monoclinic HfO$_2$ (space group P2$_1$/c), Cu–Ca defect pair (Cu$_{\mathrm{i}}$–Ca$_{\mathrm{Hf}}$), charge 0, spin 1/2, about C1 symmetry, nucleus: Cu with 4 O at 1.90 to 1.94 Å, 1 Ca at 2.52 Å and 1 Hf at 2.58 Å, part of the defect and with the most spin by HSE06 hybrid DFT (remark: transition-metal guests' couplings missed their lab check; the orbital term is left out, and may be large) → dipolar ⁶³Cu hyperfine coupling A$_{dip}$ (A∥ = A$_{iso}$ + 2A_dip) -262 MHz